{"formula": "intermetallic CoAg", "sg": "P-6m2, No. 187", "case": "(11-20) facet, slab thickness = 9.3 Å", "xc": "PBEsol", "remark": "doubtful", "spin polarization ratio near the Fermi energy [%]": -70.04}